Calculations on a random alloy of Cu1.533Ag0.467ZnSnS4 (space group I-42m) with r²SCAN yield a ⟨dNN(Ag–S)⟩ of 2.51 Å and a ⟨dNN(Cu–S)⟩ of 2.30 Å. With r²SCAN, we obtain for a random alloy of Y0.75Bi0.25VO4 (space group I41/amd) a ⟨dNN(Y–O)⟩ of 2.37 Å and a ⟨dNN(Bi–O)⟩ of 2.43 Å. Calculations on a random alloy of Cr0.25Ti0.75Rh3 (space group Pm-3m) with r²SCAN yield a ⟨dNN(Ti–Rh)⟩ of 2.70 Å and a ⟨dNN(Cr–Rh)⟩ of 2.68 Å. Calculations on a random alloy of Sc3InN0.25C0.75 (space group Pm-3m) with r²SCAN yield a ⟨dNN(Sc–N)⟩ of 2.25 Å and a ⟨dNN(Sc–C)⟩ of 2.26 Å. Calculations on a random alloy of LaCo0.5Rh1.5Ge2 (space group I4/mmm) with r²SCAN yield a ⟨dNN(Rh–Ge)⟩ of 2.46 Å and a ⟨dNN(Co–Ge)⟩ of 2.38 Å. With r²SCAN, we obtain for a random alloy of Pd0.25Al0.75F3 (space group R-3c) a ⟨dNN(Al–F)⟩ of 1.81 Å and a ⟨dNN(Pd–F)⟩ of 2.01 Å. With r²SCAN, we obtain for a random alloy of In0.2Lu1.8Si2O7 (space group C2/m) a ⟨dNN(Lu–O)⟩ of 2.22 Å and a ⟨dNN(In–O)⟩ of 2.19 Å. With r2SCAN+rVV10, we obtain for a random alloy of La0.267In0.733Te (space group Fm-3m) a ⟨dNN(In–Te)⟩ of 3.21 Å and a ⟨dNN(La–Te)⟩ of 3.21 Å.